First-principles data

Crystal	System	Functional	Remark	Result
clean TiN(100)	reaction MoCp2H2 → MoH2(C5H5)* + C5H5* (MoCp2H2 = bis(cyclopentadienyl)dihydridomolybdenum) at a full inhibitor layer of bis(dimethylamino)dimethylsilane (bound by SiMe2(NMe2)2 → SiC4H12N* + C2H6N*; 1.1 per nm²), less one molecule per cell,, 1.78 nm² cell, gas at 10 Pa	transition-state theory on rev-vdW-DF2//r2SCAN+rVV10	not checked against measurements; a spectator ligand has slipped on or left its metal; an unconfirmed saddle; its electronic state is in doubt; with estimated vibrations	lg(r<sub>net</sub> / s⁻¹) per site, competing pathways excluded, T = 150 °C -6.4; lg(r<sub>net</sub> / s⁻¹) per site, competing pathways excluded, T = 250 °C -2.7; lg(r<sub>net</sub> / s⁻¹) per site, competing pathways excluded, T = 350 °C -0.3
amorphous Al<sub>2</sub>O<sub>3</sub> surface bearing 7.2 OH groups per nm²	reaction Hf(NO3)4 → Hf(NO3)3* + NO3*, 1.11 nm² cell, gas at 10 Pa	transition-state theory on ωB97M-V//r2SCAN+rVV10	r2SCAN+rVV10 missed its lab check on sticking probabilities; a lower path may exist; includes a surface proton's move; one patch of a glass that a learned potential made; other bonds change too; the product can fall back, so it assumes a further step that takes 1 s; the slab has a lower form; with estimated vibrations	lg(r<sub>net</sub> / s⁻¹) per site, competing pathways excluded, T = 150 °C -8.0; lg(r<sub>net</sub> / s⁻¹) per site, competing pathways excluded, T = 250 °C -4.1; lg(r<sub>net</sub> / s⁻¹) per site, competing pathways excluded, T = 350 °C -2.9; lg(r<sub>net</sub> / s⁻¹) per site, competing pathways excluded, T = 450 °C -3.0
Cu (111), bare	reaction RuO4 → RuO3* + O* at a full inhibitor layer of ethanol (bound by EtOH → C2H5O* + ½ H2; 4.7 per nm²), 1.48 nm² cell, gas at 10 Pa	transition-state theory on optB88-vdW//r2SCAN+rVV10	not checked against measurements; from a constrained structure, not a true saddle; the inhibitors move aside, over an unknown barrier; the product can fall back, so it assumes a further step that takes 1 s; with estimated vibrations	lg(r<sub>net</sub> / s⁻¹) per site, competing pathways excluded, T = 150 °C -2.9; lg(r<sub>net</sub> / s⁻¹) per site, competing pathways excluded, T = 250 °C -2.2; lg(r<sub>net</sub> / s⁻¹) per site, competing pathways excluded, T = 350 °C -1.7
a-Si<sub>3</sub>N<sub>4</sub> surface bearing 4.3 NH<sub>2</sub> groups and 4.3 NH groups per nm²	reaction [C6H4N3]* + HfCl4 → Cl* + [C6H4N3]HfCl3 at a full inhibitor layer of benzotriazole (bound by benzotriazole + NH2* → C6H4N3* + NH3; 3.4 per nm²), less one molecule per cell,, 1.16 nm² cell, gas at 10 Pa	transition-state theory on rev-vdW-DF2//r2SCAN+rVV10	not checked against measurements; an unconfirmed saddle; its edge-sharing tetrahedra may be unusually reactive; one patch of a glass that a learned potential made; the slab has a lower form; with estimated vibrations	lg(r<sub>net</sub> / s⁻¹) per site, competing pathways excluded, T = 150 °C 2.1; lg(r<sub>net</sub> / s⁻¹) per site, competing pathways excluded, T = 250 °C 1.5; lg(r<sub>net</sub> / s⁻¹) per site, competing pathways excluded, T = 350 °C 1.0
0.50 ML O/Mo(110) in the (2×1) phase (3-fold hollow sites)	reaction aniline → C6H6N* + H* (by C-H scission, with the H going to the surface's O), 1.12 nm² cell, gas at 10 Pa	transition-state theory on optB88-vdW//r2SCAN+rVV10	r2SCAN+rVV10 missed its lab check on sticking probabilities; the product can fall back, so it assumes a further step that takes 1 s; with estimated vibrations	lg(r<sub>net</sub> / s⁻¹) per site, competing pathways excluded, T = 150 °C -8.5; lg(r<sub>net</sub> / s⁻¹) per site, competing pathways excluded, T = 250 °C -8.7; lg(r<sub>net</sub> / s⁻¹) per site, competing pathways excluded, T = 350 °C -9.6; lg(r<sub>net</sub> / s⁻¹) per site, competing pathways excluded, T = 450 °C -10.3
Ru (0001), bare	reaction Ru(EtCp)2 → C14H17Ru* + H* (by C-H scission; Ru(EtCp)2 = bis(ethylcyclopentadienyl)ruthenium) at a full inhibitor layer of acetylacetone (enol) (bound by Hacac → C5H7O2* + ½ H2; 2.5 per nm²), less one molecule per cell,, 1.57 nm² cell, gas at 10 Pa	transition-state theory on rev-vdW-DF2//r2SCAN+rVV10	not checked against measurements; assumes that the H is carried off; with estimated vibrations	lg(r<sub>net</sub> / s⁻¹) per site, competing pathways excluded, T = 150 °C 2.9; lg(r<sub>net</sub> / s⁻¹) per site, competing pathways excluded, T = 250 °C 2.0; lg(r<sub>net</sub> / s⁻¹) per site, competing pathways excluded, T = 350 °C 1.5
amorphous HfO<sub>2</sub> surface bearing 6.7 OH groups per nm²	reaction O-H* + HfI4 → O-HfI3* + HI at a full inhibitor layer of (dimethylamino)trimethylsilane (bound by SiMe3(NMe2) + H* → SiC3H9* + C2H7N; 2.5 per nm²), 1.19 nm² cell, gas at 10 Pa	transition-state theory on rev-vdW-DF2//r2SCAN+rVV10	not checked against measurements; one patch of a glass that a learned potential made; with estimated vibrations	lg(r<sub>net</sub> / s⁻¹) per site, competing pathways excluded, T = 150 °C -11.6; lg(r<sub>net</sub> / s⁻¹) per site, competing pathways excluded, T = 250 °C -9.8; lg(r<sub>net</sub> / s⁻¹) per site, competing pathways excluded, T = 350 °C -8.6
W (110), bare	reaction MoOCl4 → MoOCl3* + Cl* at a full inhibitor layer of aniline (bound by aniline → C6H6N* + ½ H2; 2.0 per nm²), 1.48 nm² cell, gas at 10 Pa	transition-state theory on r2SCAN+rVV10	not checked against measurements; the product can fall back, so it assumes a further step that takes 1 s; with estimated vibrations	lg(r<sub>net</sub> / s⁻¹) per site, competing pathways excluded, T = 250 °C -2.0; lg(r<sub>net</sub> / s⁻¹) per site, competing pathways excluded, T = 400 °C -1.6; lg(r<sub>net</sub> / s⁻¹) per site, competing pathways excluded, T = 550 °C -1.3
amorphous Si<sub>2</sub>N<sub>2</sub>O surface terminated with 1.7 NH<sub>2</sub>, 3.4 OH and 3.4 NH groups per nm²	reaction N-H* + BCl3 → N-BCl2* + HCl, 1.18 nm² cell, gas at 10 Pa	transition-state theory on r2SCAN+rVV10	this method missed its lab check on sticking probabilities; includes a surface proton's move; its edge-sharing tetrahedra may be unusually reactive; one patch of a glass that a learned potential made; the adsorbed by-product has given its proton to another atom; the slab has a lower form; with estimated vibrations	lg(r<sub>net</sub> / s⁻¹) per site, competing pathways excluded, T = 150 °C 4.2; lg(r<sub>net</sub> / s⁻¹) per site, competing pathways excluded, T = 250 °C 4.3; lg(r<sub>net</sub> / s⁻¹) per site, competing pathways excluded, T = 350 °C 4.3; lg(r<sub>net</sub> / s⁻¹) per site, competing pathways excluded, T = 450 °C 4.2
amorphous SiO<sub>2</sub> surface bearing 4.1 OH groups per nm²	reaction O-H* + Ru(tmm)(CO)3 → O-Ru(CO)3(tmm·H)* (Ru(tmm)(CO)3 = tricarbonyl(trimethylenemethane)ruthenium) at a full inhibitor layer of trimethoxy(phenyl)silane (bound by SiPh(OMe)3 + H* → SiC8H11O2* + CH4O; 2.1 per nm²), less one molecule per cell,, 1.45 nm² cell, gas at 10 Pa	transition-state theory on r2SCAN+rVV10	not checked against measurements; from a constrained structure, not a true saddle; one patch of a glass that a learned potential made; the product can fall back, so it assumes a further step that takes 1 s; the reference layer relaxed to a lower form; the slab has a lower form; with estimated vibrations	lg(r<sub>net</sub> / s⁻¹) per site, competing pathways excluded, T = 150 °C -11.8; lg(r<sub>net</sub> / s⁻¹) per site, competing pathways excluded, T = 250 °C -10.0; lg(r<sub>net</sub> / s⁻¹) per site, competing pathways excluded, T = 350 °C -10.2
amorphous TiO<sub>2</sub> surface bearing 4.1 OH groups per nm²	reaction [C6H6N]* + Ru(tmm)(CO)3 → [C6H6N]Ru(tmm)(CO)2* + CO (Ru(tmm)(CO)3 = tricarbonyl(trimethylenemethane)ruthenium) at a full inhibitor layer of aniline (bound by aniline + OH* → C6H6N* + H2O; 2.7 per nm²), 1.46 nm² cell, gas at 10 Pa	transition-state theory on rev-vdW-DF2//r2SCAN+rVV10	not checked against measurements; an unconfirmed saddle; one patch of a glass that a learned potential made; the separated products may be too high; with estimated vibrations	lg(r<sub>net</sub> / s⁻¹) per site, competing pathways excluded, T = 150 °C -15.3; lg(r<sub>net</sub> / s⁻¹) per site, competing pathways excluded, T = 250 °C -12.6; lg(r<sub>net</sub> / s⁻¹) per site, competing pathways excluded, T = 350 °C -10.7
hydroxylated monoclinic ZrO2(-111), with 4.5 bridging OH per nm²	reaction Zr(NMe2)4 → Zr(NMe2)3* + NMe2* (Zr(NMe2)4 = tetrakis(dimethylamido)zirconium) at a full inhibitor layer of acetic acid (bound by AcOH + OH* → C2H3O2* + H2O; 4.5 per nm²), less one molecule per cell,, 1.33 nm² cell, gas at 10 Pa	transition-state theory on r2SCAN+rVV10	not checked against measurements; from a constrained structure, not a true saddle; in the adsorbed product the ligand only bridges to the surface; the product can fall back, so it assumes a further step that takes 1 s; with estimated vibrations	lg(r<sub>net</sub> / s⁻¹) per site, competing pathways excluded, T = 150 °C -18.4; lg(r<sub>net</sub> / s⁻¹) per site, competing pathways excluded, T = 250 °C -19.0; lg(r<sub>net</sub> / s⁻¹) per site, competing pathways excluded, T = 350 °C -19.3